Computed values

With LDA+U, we obtain for GdHBr$_{2}$ (P6$_{3}$/mmc, no. 194) a m$_{h}$* (harmonic average over directions) of 0.830 mₑ and a largest local magnetic moment (spin contribution) of 6.884 μB.

Calculations on InAg$_{2}$F$_{5}$ (Immm, no. 71) with r2SCAN meta-GGA (remark: doubtful) yield a m$_{h}$* (harmonic average over directions) of 3.764 mₑ.

Calculations on BiMg$_{4}$PN$_{6}$ (Cm, no. 8) with LAK (remark: doubtful) yield a m$_{h}$* (harmonic average over directions) of 1.684 mₑ.

Calculations on Ba4H4At3I (I4mm) with optB88-vdW yield a m$_{h}$* (harmonic average over directions) of 0.638 mₑ, a G$_{H}$ of 15.02 GPa, a modulus of elasticity (Hill average) of 37.75 GPa, a C11 of 57.40 GPa, a C12 of 12.23 GPa and a C13 of 19.32 GPa.

Calculations on ordered Mg$_{0.25}$Hg$_{0.75}$Se (P$\bar{4}$3m, no. 215) with MGGAC yield a m$_{h}$* (harmonic average over directions) of 0.273 mₑ.

With DFT (PBEsol), we obtain for Mg$_{3}$HgS$_{2}$Te$_{2}$ (P3m1, no. 156) a m$_{h}$* (harmonic average over directions) of 0.225 mₑ, a G$_{H}$ of 13.81 GPa, a modulus of elasticity (Hill average) of 37.50 GPa, a C11 of 66.43 GPa and a C12 of 37.54 GPa.

With DFT (PBEsol), we obtain for MgGa2SiSb4 (I-42m) (remark: doubtful: the gap is so narrow that the bands may be inverted) a m$_{h}$* (harmonic average over directions) of 0.059 mₑ.

With MVS, we obtain for Ag$_{2}$SrSiS$_{4}$ (I222, no. 23) a m$_{h}$* (harmonic average over directions) of 0.454 mₑ.

With DFT-LDA, we obtain for SrTlBr$_{3}$ (R3c, no. 161) a m$_{h}$* (harmonic average over directions) of 1.739 mₑ.

Calculations on Be$_{2}$LiKAs$_{2}$ (P$\bar{3}$m1, no. 164) with DFT (PBEsol) yield a m$_{h}$* (harmonic average over directions) of 0.347 mₑ, a G$_{H}$ of 31.58 GPa, a modulus of elasticity (Hill average) of 74.98 GPa, a C11 of 153.0 GPa and a C12 of 30.37 GPa.

Calculations on Cu2HgSiS4 (I-42m) with DFT (PBEsol) yield a m$_{h}$* (harmonic average over directions) of 0.332 mₑ, a G$_{H}$ of 30.22 GPa, a modulus of elasticity (Hill average) of 81.02 GPa, a C11 of 112.1 GPa and a C12 of 74.74 GPa.

With DFT (PBEsol), we obtain for MgNaKSiS$_{4}$ (I222, no. 23) a m$_{h}$* (harmonic average over directions) of 1.165 mₑ and an ω$_{max}$(Γ) of the simulation cell of 507.3 cm^-1.